Simulation summary

crystal  space group  case  theory  surface energy [J/m²]
Pd8Te  I4/mmm  (411) slab  r2SCAN  1.36